Computed values

Calculations on one antimony atom on an unsupported 1H-phase WS$_{2}$ monolayer with one sulfur vacancy on the upper side (adatom arriving from the upper side, at its relaxed position) with r²SCAN+rVV10 yield a Sb Bader charge of 0.14 e, a Hirshfeld atomic spin moment, Sb of 0.22 μB, a spin moment of the whole cell (N↑ − N↓) of 1 μB and a minimum Sb–W distance of 2.77 Å.
Calculations on Sb on N's site in wurtzite GaN (P63mc) (charge 0, atom: Sb with 4 Ga at 2.37 to 2.38 Å, part of the defect) with r2SCAN yield a ground-state Bader charge of Sb of -0.66 e.
With r²SCAN+rVV10, we obtain for one Sb atom on suspended single-layer 1H-MoS$_{2}$ with two adjacent S2 double vacancies, each an empty column (relaxed adsorption geometry) a Sb Bader charge of 0.15 e, a Hirshfeld atomic spin moment, Sb of 0.23 μB, a spin moment of the whole cell (N↑ − N↓) of 1 μB and a minimum Sb–Mo distance of 2.71 Å.
With r2SCAN, we obtain for decohesion at a (111) layer of antimony atoms substituting for aluminum in aluminum (Fm$\bar{3}$m) (3.63 Sb atoms/nm² (1 per 4 primitive surface cells), charge-neutral supercell, cleaved between atomic layers 2.30 Å apart, Sb on the relaxed cleavage surface) a net Bader charge of antimony of -0.80 e, a minimum Sb-Al distance of 2.967 Å and a Sb height above the topmost host atom of 0.98 Å.
With r2SCAN, we obtain for Sb on Nb's site at the coherent twin boundary on (112) in Nb (Im-3m) (after sliding sideways from the ideal structure) a Bader charge on Sb at the site closest to the fault plane of -1.08 e, a nearest-neighbor distance of Sb on the site nearest the fault plane of 2.884 Å, a Bader charge of Sb far from the fault of -1.08 e, a Sb nearest-neighbour distance far from the fault plane of 2.929 Å and a defect relaxation volume away from the fault, in the bulk-like region of 2.4 Å^3.
With r²SCAN+rVV10, we obtain for Sb on free-standing graphene with an N_4 divacancy (N substituting rim carbons) (relaxed adsorption geometry) a Sb Bader charge of 1.77 e, a Hirshfeld atomic spin moment, Sb of 0.00 μB, a spin moment of the whole cell (N↑ − N↓) of 0 μB and a minimum Sb–N distance of 2.14 Å.
Calculations on one antimony atom on an unsupported 1H-phase NbS$_{2}$ monolayer with one sulfur vacancy on the upper side (adsorbed state for incidence from below) with rev-vdW-DF2 yield a Sb Bader charge of 0.16 e, a Hirshfeld atomic spin moment, Sb of 0.00 μB, a spin moment of the whole cell (N↑ − N↓) of 0 μB and a minimum Sb–Nb distance of 2.98 Å.
Calculations on antimony replacing carbon at the intrinsic stacking fault on the (111) plane in carbon (Fd$\bar{3}$m) (charge state +1) with r²SCAN (VASP) yield a Bader charge on Sb at the site closest to the fault plane of 1.9 e, a closest antimony–carbon contact at the position nearest the plane of the fault of 1.887 Å, a distance of the Sb atom from its nominal position when occupying the site nearest the fault plane of 0.02 Å, a Bader charge of Sb far from the fault of 1.9 e, a d$_{min}$(Sb–C) far from the fault of 1.877 Å and a distance of the Sb atom from its ideal site in the bulk-like region far from the fault of 0.01 Å.
Calculations on lone antimony atom on a free-standing one-layer 1H-MoTe$_{2}$ membrane with one vacant Te column (two Te atoms missing) (relaxed adsorption geometry) with r²SCAN+rVV10 yield a Sb Bader charge of -0.09 e, a Hirshfeld atomic spin moment, Sb of 0.14 μB, a spin moment of the whole cell (N↑ − N↓) of 1 μB and a minimum Sb–Mo distance of 2.74 Å.
Calculations on Sb on In's site at the intrinsic stacking fault on (111) in InAs (F-43m) (charge 0) with r²SCAN (VASP) yield a Bader charge on Sb at the site closest to the fault plane of 0.6 e, a closest antimony–arsenic contact at the position nearest the plane of the fault of 2.782 Å, a distance of the Sb atom from its nominal position when occupying the site nearest the fault plane of 0.02 Å, a Bader charge of Sb far from the fault of 0.6 e, a d$_{min}$(Sb–As) far from the fault of 2.774 Å and a distance of the Sb atom from its ideal site in the bulk-like region far from the fault of 0.01 Å.
Calculations on decohesion at a (100) layer of antimony atoms substituting for copper in copper (Fm$\bar{3}$m) (antimony sheet concentration 3.92/nm², equivalent to 1 in every 4 primitive planar cells, neutral supercell, to be split at an interlayer distance of 1.79 Å, Sb in the still intact crystal) with r2SCAN yield a net Bader charge of antimony of 0.12 e, a minimum Sb-Cu distance of 2.527 Å and an expansion perpendicular to the sheet of 0.42 Å.
With r2SCAN, we obtain for Sb on Al's site at the I2 stacking fault on (0001) in AlN (P63mc) (charge 0) a Bader charge on Sb at the site closest to the fault plane of 1.46 e, a nearest-neighbor distance of Sb on the site nearest the fault plane of 2.088 Å, a Bader charge of Sb far from the fault of 1.51 e, a Sb nearest-neighbour distance far from the fault plane of 2.097 Å and a defect relaxation volume away from the fault, in the bulk-like region of 12.5 Å^3.
Calculations on Sb on N's site at the intrinsic stacking fault on (111) in BN (F-43m) (charge 0) with r2SCAN yield a Bader charge on Sb at the site closest to the fault plane of 0.53 e, a nearest-neighbor distance of Sb on the site nearest the fault plane of 1.93 Å, a Bader charge of Sb far from the fault of 0.54 e, a Sb nearest-neighbour distance far from the fault plane of 1.923 Å and a defect relaxation volume away from the fault, in the bulk-like region of 20.2 Å^3.
With r²SCAN+rVV10, we obtain for one Sb atom on suspended single-layer 1H-WSe$_{2}$ with two adjacent Se2 double vacancies, each an empty column (relaxed adsorption geometry) a Sb Bader charge of 0.05 e, a Hirshfeld atomic spin moment, Sb of 0.24 μB, a spin moment of the whole cell (N↑ − N↓) of 1 μB and a minimum Sb–W distance of 2.74 Å.
With r2SCAN, we obtain for an interstitial Sb impurity in hydrogenated silicon nitride dielectric (amorphous SiN:H, [H] = 20 at.%) (charge state +1, averaged over the lowest-energy site in each cell) (remark: the glass is a bond-switching model; the guest binds to a flaw of the glass in some cells) a Sb Bader charge of 1.17 e and a spin moment of the whole cell (N↑ − N↓) of 0 μB.
With r2SCAN, we obtain for Sb interstitial in a-Si$_{3}$N$_{4}$ (charge state +3, averaged over the lowest-energy site in each cell) (remark: a learned potential made the glass; the guest binds to a flaw of the glass in some cells) a Sb Bader charge of 1.69 e and a spin moment of the whole cell (N↑ − N↓) of 0 μB.